r²SCAN+D3(BJ) run on monoclinic NS (sulfur mononitride) in #14, at 3 GPa finished: volume = 14.7 Å³ per atom